{"compound": "Bi2S2ICl", "space_group": "Pmn21", "method": "r²SCAN+D3(BJ)", "mean bond length at the I site for 2-fold coordination [Å]": 3.197}